We ran r2SCAN on ZnCu4Ni(131) surface (#65) (remark: on (131), nearest to Ni) and found that its barrier to splitting adsorbed H2 in r2SCAN is 0.05 eV, its energy of H2's fragments side by side in r2SCAN is -1.13 eV and its transition-state energy for splitting H2 in r2SCAN is -0.42 eV.
When the (130) surface of Sc4GeS2 (Cmcm) is calculated with r2SCAN (remark: on (130), next to Sc), the barrier to splitting adsorbed H2 in r2SCAN is 0.19 eV, the energy of H2's fragments side by side in r2SCAN is -0.93 eV and the transition-state energy for splitting H2 in r2SCAN is -0.05 eV.
When the (11-22) surface of Pd6Ge2Bi (P-62c) is calculated with r2SCAN (remark: on the PdGe side of (11−22), next to Pd), the barrier to splitting adsorbed H2 in r2SCAN is 0.08 eV, the energy of H2's fragments side by side in r2SCAN is -0.62 eV and the transition-state energy for splitting H2 in r2SCAN is -0.25 eV.
When the (100) face of forsterite (Mg2SiO4) is calculated with r2SCAN (remark: on (100), next to Mg and O), the barrier to splitting adsorbed H2 in r2SCAN is 0.91 eV, the barrier to splitting gaseous H2 in r2SCAN is 0.73 eV and the transition-state energy for splitting H2 in r2SCAN is 0.73 eV.
When the (10-1) surface of K2CaSnO4 (P2/c) is calculated with r2SCAN (remark: on (10−1), next to Ca, K and O), the barrier to splitting adsorbed H2 in r2SCAN is 0.34 eV, the barrier to splitting gaseous H2 in r2SCAN is 0.24 eV, the energy of H2's fragments side by side in r2SCAN is 0.22 eV and the transition-state energy for splitting H2 in r2SCAN is 0.24 eV.
We ran r2SCAN on the (100) surface of Mg2SnGeP4 (I-4) (remark: on (100), next to Mg and Sn) and found that its barrier to splitting adsorbed H2 in r2SCAN is 0.77 eV, its barrier to splitting gaseous H2 in r2SCAN is 0.67 eV and its transition-state energy for splitting H2 in r2SCAN is 0.67 eV.
When Nb5S4(110) surface (#87) is calculated with r2SCAN (remark: on (110), next to Nb), the barrier to splitting adsorbed H2 in r2SCAN is 0.36 eV, the transition-state energy for splitting H2 in r2SCAN is 0.02 eV and the energy of H2's fragments side by side in r2SCAN is -0.13 eV.
When Hf6GaN3(20-1) surface (#11) is calculated with r2SCAN (remark: on (20−1), next to Hf), the barrier to splitting adsorbed H2 in r2SCAN is 0.00 eV, the energy of H2's fragments side by side in r2SCAN is -2.38 eV and the transition-state energy for splitting H2 in r2SCAN is -0.39 eV.
We ran r2SCAN on Co2GeSe(101) surface (#31) (remark: on the Ge side of (101), next to Co) and found that its barrier to splitting adsorbed H2 in r2SCAN is 0.21 eV, its transition-state energy for splitting H2 in r2SCAN is 0.08 eV and its energy of H2's fragments side by side in r2SCAN is 0.08 eV.
When the (011) surface of Rh7CuGe8 (Pm) is calculated with r2SCAN (remark: on the first side of (011), next to Rh), the barrier to splitting adsorbed H2 in r2SCAN is 0.06 eV and the transition-state energy for splitting H2 in r2SCAN is -0.06 eV.
We ran r2SCAN on M'-TaYO4(010) surface (#13) (remark: on (010), next to O and Y) and found that its barrier to splitting adsorbed H2 in r2SCAN is 1.68 eV, its barrier to splitting gaseous H2 in r2SCAN is 1.56 eV, its energy of H2's fragments side by side in r2SCAN is 1.41 eV and its transition-state energy for splitting H2 in r2SCAN is 1.56 eV.
When the (11-21) surface of HfSn2 (P6222) is calculated with r2SCAN (remark: on (11−21), next to Hf), the barrier to splitting adsorbed H2 in r2SCAN is 0.32 eV, the transition-state energy for splitting H2 in r2SCAN is -0.11 eV and the energy of H2's fragments side by side in r2SCAN is -0.60 eV.